Q: What does r²SCAN give for La2RuSi [R3m]?
A: The cell volume per atom is 29.9 Å^3/atom.

Q: What does AM05 give for the (100) surface of β-RbCrCl3 [C2/m] (6.0 Å film) (remark: not the ground state)?
A: The largest local magnetic moment (spin contribution) is 3.844 μ_B.

Q: What does r²SCAN give for Ta4AlS8 [I-4m2]?
A: The average DOS within approximately ±0.4 eV of the Fermi level is 0.441 states/eV per atom.

Q: What does GGA-PBEsol give for Al substituting for Zn (site 2 of 5) in Y2AuZn7 [C222] (1 in 21)?
A: The substitution energy is -0.36 eV.

Q: What does r²SCAN+SOC give for TaTi7Ru6Cu2 [Cm] (close pair)?
A: The average DOS within approximately ±0.4 eV of the Fermi level is 0.516 states/eV per atom.

Q: What does r²SCAN+rVV10 give for a neutral Mo-on-Se antisite (next to 2 Mo and 1 W) in a sheet of WMoVSe6 (cell size N_atoms = 27) (remark: doubtful)?
A: The valence band maximum below the vacuum level is 4.85 eV.

Task: estimate the r²SCAN+SOC result for YIrBi [P-62m].
Answer: average DOS within approximately ±0.2 eV of the Fermi level 0.469 states/eV per atom

Q: What does r²SCAN+D3(BJ) give for TiRu3P2 [Pmc2_1] (remark: doubtful: it includes the strain energy of another functional's geometry)?
A: The ΔHf is -0.87 eV/atom.

Q: What does HSE06+D3(BJ) give for Nb2WVS8 [Pmm2] (remark: doubtful: a missing or small moment may come from starting with too little spin, or none)?
A: The average DOS within approximately ±0.4 eV of the Fermi level is 0.434 states/eV per atom.

Task: estimate the mBEEF result for a P-on-C substitution (next to 6 Ta) in Ta2Nb3C2N3 [P3m1] (site fraction 1/8).
Answer: average DOS within approximately ±0.4 eV of the Fermi level 0.424 states/eV per atom

Task: estimate the r²SCAN result for a P-on-Se substitution (next to 2 Cd and 2 Hg) in Cd2HgSe2Te [Cm] (site fraction 1/12).
Answer: substitution energy 1.69 eV

Task: estimate the r²SCAN result for Mn6CoGe [C2/m] (remark: doubtful).
Answer: theoretical energy gap 0.00 eV

Q: What does PET-OMAD-S (machine-learned potential) give for the (101) surface plane of Y5Pd4In [P4/mmm] (10.3 Å thick layer) (remark: doubtful: the cells may differ in a second way, such as a distortion that only some of them made, so their differences needn't come from the stated change)?
A: The specific surface energy is 1.37 J/m^2.

Task: estimate the TASK result for a thin (010)-oriented layer of Ca3Pd (~10 Å thick).
Answer: average DOS within approximately ±0.2 eV of the Fermi level 0.608 states/eV per atom

Q: What does r²SCAN give for MoRh3Al2 [P4/mmm]?
A: The cell length a is 2.868 Å and the c-axis lattice parameter is 9.938 Å.

Task: estimate the WC result for a Sb-on-Si substitution in zirconium silicate (ZrSiO4) [I4_1/amd] (site fraction 1/6) (remark: doubtful).
Answer: net spin magnetisation per cell 0.373 μ_B and largest local magnetic moment (spin contribution) 0.102 μ_B

Task: estimate the r²SCAN result for Sc4Rh7Ge6 [Im-3m].
Answer: average DOS within approximately ±0.4 eV of the Fermi level 0.411 states/eV per atom

Task: estimate the GGA-PBEsol result for Ca5InGa2 [I4/mcm].
Answer: elastic stiffness constant C33 44.26 GPa, elastic stiffness constant C44 24.60 GPa and isotropic Poisson ratio (VRH) 0.259

Q: What does HSE give for the (100) surface plane of PdPb2 [I4/mcm] (6.9 Å thick layer) (remark: doubtful)?
A: The workfunction is 3.54 eV.

Q: What does MS1 give for YNpSb2 [P4/mmm]?
A: The cell volume per atom is 29.5 Å^3/atom.

Task: estimate the r²SCAN+SOC result for a neutral missing Bi atom in Ti6PdBi [Pm-3] (32 atoms per supercell, pure elements as reference) (remark: doubtful: it includes the strain energy of another functional's geometry).
Answer: defect formation enthalpy ΔHf 3.46 eV

Task: estimate the HISS result for the (11-20) surface plane of Ca2Mg2Cu [R-3m] (10.4 Å thick layer).
Answer: average DOS within approximately ±0.2 eV of the Fermi level 0.587 states/eV per atom

Task: estimate the r²SCAN result for the (110) surface plane of thallium hexafluorogermanate (Tl2GeF6) [Fm-3m] (12.0 Å thick layer).
Answer: specific surface energy 0.14 J/m^2

Q: What does GGA-PBEsol give for a (0001) film of Mg4IrCu2 (about 14 Å thick (on the ordered crystal's own axes))?
A: The cell length a is 4.371 Å, the average nearest-neighbour interatomic distance is 2.598 Å and the thickness d from the bottommost to the topmost atom is 12.33 Å.

Task: estimate the revTPSS result for Hg substituting for In (site 2 of 2) in Mg12PtIn3 [P4/mmm] (1 in 6).
Answer: average DOS within approximately ±0.4 eV of the Fermi level 0.413 states/eV per atom

Q: What does GGA-PBEsol give for Nb3Mn8In [P3m1]?
A: The average DOS within approximately ±0.4 eV of the Fermi level is 1.250 states/eV per atom, the DOS spin polarization near EF is 0.74 % and the largest local magnetic moment (spin contribution) is 0.497 μ_B.

Q: What does r²SCAN give for the (001) surface plane of Cd2CuP2O8 [P-1] (6.5 Å thick layer)?
A: The valence band maximum below the vacuum level is 6.84 eV.

Task: estimate the HSEsol result for the (11-20) surface plane of CsZnInCl6 [P312] (6.5 Å thick layer).
Answer: theoretical energy gap 4.97 eV

Task: estimate the HSE result for a thin (010)-oriented layer of ordered Hg0.75Zn0.25S (slab thickness of about 8 Å, surface indexed in the ordered cell).
Answer: theoretical energy gap 1.92 eV

Q: What does r²SCAN+D3(BJ) give for Cl substituting for Se (site 4 of 4) in BeZn3Se4 [R3m] (1 in 16)?
A: The substitution energy is 1.70 eV.

Task: estimate the r²SCAN result for the (10-10) surface of Pt3Bi4Te2 [P31m] (18.3 Å film).
Answer: workfunction 4.67 eV

Task: estimate the rVV10 result for Hf3VS4Se4 [Pm].
Answer: magnetic moment 0.09 μB/atom